Calculated properties

compound  space group  theory  remark  maximum zone-center phonon frequency (no LO-TO splitting) [1/cm]
Y₆GaTe₅  C2/m, monoclinic  PET-OMat-S (machine-learned potential)  without LO-TO splitting  199
Hf4FeSi  P4/mcc  GGA-PBEsol  without LO-TO splitting  320